Calculated properties

Within r²SCAN, Ru2VGa (P4/mmm, tetragonal) is found to have an optical dielectric constant (real part, 633 nm) of 27 and an imaginary part of the dielectric function at 633 nm of 37. Within r²SCAN, BiSnSbO6 (P-31c, trigonal) is found to have a density-of-states mass of conduction electrons of 0.48 m0, a conduction band effective density of states Nc at 300 K of 8.3e+18 cm⁻³, an energy offset of the second conduction band from the first of 0.89 eV, a mh* of 0.69 m0, a mh* (DOS) of 1.1 m0 and a VB effective density of states at 300 K of 2.8e+19 cm⁻³. YMg2Pt9 (P4/mmm, tetragonal) was studied in r²SCAN, where its electron occupation of the 4d subshell per yttrium atom equals 2.3, its occupied Y 4d band center relative to the Fermi level equals -3.41 eV, its electron occupation of the 5d subshell per platinum atom equals 9.0 and its occupied Pt 5d band center relative to the Fermi level equals -3.21 eV. Within r2SCAN+rVV10, K2PuCl6 (P-1, triclinic) is found to have a net magnetization of 0.18 T. RbYCo2Cl8 (C2/m, monoclinic) was studied in r2SCAN+U+rVV10, where its formation energy per atom equals -1.72 eV per atom. Within r²SCAN, Ni8Al2Sb (C2/m, monoclinic) is found to have a formation energy per atom of -0.27 eV per atom. Within r2SCAN+rVV10, Na2Cu(C5O5)2·6H2O (P-1, triclinic) is found to have an elastic stiffness C45 of 2.4 GPa, an elastic stiffness C46 of 2.2 GPa and an elastic stiffness C56 of 0.6 GPa. Sr4SnRuO8 (P4/mmm, tetragonal) was studied in r²SCAN, where its perceptual lightness L* equals 46, its CIELAB a* equals -6, its b* coordinate in CIELAB colour space equals 1 and its chroma in the CIE L*a*b* colour space equals 6.